With scalar-relativistic Hartree-Fock, we obtain for the isolated neutral Ar–Tl diatomic system (lowest electronic state found, spin-unrestricted) (remark: unlike r2SCAN's) a twice the total spin projection (2S_z) at 0.45 Å of 3.
Calculations on the isolated neutral Si–Tc diatomic system (lowest electronic state found, spin-unrestricted) with scalar-relativistic r2SCAN yield a twice the total spin projection (2S_z) at 0.2 Å of 3, a twice the total spin projection (2S_z) at 0.25 Å of 3, a twice the total spin projection (2S_z) at 0.3 Å of 3, a twice the total spin projection (2S_z) at 0.35 Å of 3, a twice the total spin projection (2S_z) at 0.4 Å of 1 and a twice the total spin projection (2S_z) at 0.45 Å of 1.
Calculations on the isolated neutral Be–Ca diatomic system (lowest electronic state found, spin-unrestricted) with scalar-relativistic LDA (remark: unlike r2SCAN's) yield a twice the total spin projection (2S_z) at 0.125 Å of 2, a twice the total spin projection (2S_z) at 0.25 Å of 0.00, a twice the total spin projection (2S_z) at 0.3 Å of 0.00, a twice the total spin projection (2S_z) at 0.45 Å of 0.00 and a twice the total spin projection (2S_z) at 2.6 Å of 0.00.
Calculations on an isolated pair of neutral Ar and Rh atoms (lowest electronic state found, spin-unrestricted) with scalar-relativistic r2SCAN yield a twice the total spin projection (2S_z) at 0.25 Å of 3, a twice the total spin projection (2S_z) at 0.3 Å of 3, a twice the total spin projection (2S_z) at 0.35 Å of 3, a twice the total spin projection (2S_z) at 0.4 Å of 1, a twice the total spin projection (2S_z) at 0.45 Å of 1 and a twice the total spin projection (2S_z) at 0.5 Å of 1.
With scalar-relativistic MP2, we obtain for the isolated neutral Y–Lu diatomic system (lowest electronic state found, spin-unrestricted) (remark: less sure, as one determinant describes the pair poorly; unlike r2SCAN's) a twice the total spin projection (2S_z) at 2.6 Å of 2.
With scalar-relativistic LDA, we obtain for an isolated pair of neutral Lu and Hf atoms (lowest electronic state found, spin-unrestricted) (remark: unlike r2SCAN's) a twice the total spin projection (2S_z) at 0.45 Å of 3 and a twice the total spin projection (2S_z) at 1.6 Å of 1.
With scalar-relativistic LDA, we obtain for an isolated pair of neutral Nb and Sn atoms (lowest electronic state found, spin-unrestricted) (remark: unlike r2SCAN's) a twice the total spin projection (2S_z) at 0.45 Å of 1 and a twice the total spin projection (2S_z) at 1.3 Å of 1.
Calculations on an isolated pair of neutral B and Ba atoms (lowest electronic state found, spin-unrestricted) with scalar-relativistic r2SCAN yield a twice the total spin projection (2S_z) at 1 Å of 1, a twice the total spin projection (2S_z) at 1.1 Å of 1, a twice the total spin projection (2S_z) at 1.2 Å of 1, a twice the total spin projection (2S_z) at 1.3 Å of 1, a twice the total spin projection (2S_z) at 1.4 Å of 1 and a twice the total spin projection (2S_z) at 1.5 Å of 1.
With scalar-relativistic r2SCAN, we obtain for an isolated pair of neutral H and Zn atoms (lowest electronic state found, spin-unrestricted) a twice the total spin projection (2S_z) at 0.6 Å of 1, a twice the total spin projection (2S_z) at 0.7 Å of 1, a twice the total spin projection (2S_z) at 0.8 Å of 1, a twice the total spin projection (2S_z) at 0.9 Å of 1, a twice the total spin projection (2S_z) at 1 Å of 1 and a twice the total spin projection (2S_z) at 1.1 Å of 1.
With scalar-relativistic r2SCAN, we obtain for the isolated neutral P–Cl diatomic system (lowest electronic state found, spin-unrestricted) (remark: spin-contaminated, so the true ground state's may differ) a twice the total spin projection (2S_z) at 0.4 Å of 0.00, a twice the total spin projection (2S_z) at 0.45 Å of 0.00, a twice the total spin projection (2S_z) at 0.5 Å of 0.00, a twice the total spin projection (2S_z) at 0.6 Å of 0.00 and a twice the total spin projection (2S_z) at 0.7 Å of 0.00.
Calculations on the isolated neutral Be–W diatomic system (lowest electronic state found, spin-unrestricted) with scalar-relativistic LDA (remark: unlike r2SCAN's) yield a twice the total spin projection (2S_z) at 0.25 Å of 2, a twice the total spin projection (2S_z) at 0.3 Å of 2, a twice the total spin projection (2S_z) at 0.35 Å of 2 and a twice the total spin projection (2S_z) at 1.8 Å of 4.
Calculations on an isolated pair of neutral Tc and Ta atoms (lowest electronic state found, spin-unrestricted) with scalar-relativistic r2SCAN (remark: spin-contaminated, so the true ground state's may differ) yield a twice the total spin projection (2S_z) at 0.8 Å of 0.00, a twice the total spin projection (2S_z) at 0.9 Å of 0.00, a twice the total spin projection (2S_z) at 1 Å of 0.00, a twice the total spin projection (2S_z) at 1.1 Å of 0.00, a twice the total spin projection (2S_z) at 1.2 Å of 0.00 and a twice the total spin projection (2S_z) at 1.3 Å of 0.00.